Simulation summary

r2SCAN predicts that CuF3Na perovskite (element: Na) has a hull distance of the fully Na-depleted structure of 6 meV per atom.